First-principles data

an extra C atom in amorphous Ir45Ta55, in one cell, at the highest saddle of the easiest endless path, with nearby atoms Ta 2.05, Ir 2.06, Ta 2.08, Ta 2.16 Å away; r2SCAN (remark: a learned potential made the glass); imaginary local-mode frequency of C with the host fixed, lowest of three: 158 cm^-1; median of the three carbon vibration frequencies in the frozen-host approximation: 587 cm^-1; highest of the three C vibrational frequencies with host atoms fixed: 717 cm^-1